Simulation summary

formula & case & theory & remark & result \\
\hline
clean TiN(100) & reaction Mo(CO)6 → Mo(CO)5* + CO* at a full inhibitor layer of acetylacetone (enol) (bound by Hacac → C5H7O2* + ½ H2; 3.4 per nm²), 1.78 nm² surface unit cell & optB88-vdW//r²SCAN+rVV10 & not checked against measurements; its electronic state is in doubt & activation barrier (from the adsorbed state) 1.63 eV \\
amorphous HfO2 with 6.7 OH per nm² & reaction SiMe2(C2H4CF3)(NMe2) → SiMe2(C2H4CF3)* + NMe2* (SiMe2(C2H4CF3)(NMe2) = (dimethylamino)dimethyl(3,3,3-trifluoropropyl)silane), 1.19 nm² cell & rev-vdW-DF2//r²SCAN+rVV10 & r2SCAN+rVV10 missed its lab check on barriers; one patch of a glass that a learned potential made; other bonds change too; the saddle covers only part of the step & activation barrier (from the adsorbed state) 0.88 eV; transition-state energy (relative to the separated reactants) -0.16 eV \\